Calculated properties

## HgAs2 [C2/m]
r2SCAN+rVV10 results
field gradient Vzz (Hg): -68.8 ×10²¹ V/m²
field gradient's asymmetry (Hg): 0.25
quadrupole coupling size (Hg): 644 MHz
highest NQR line (Hg): 325 MHz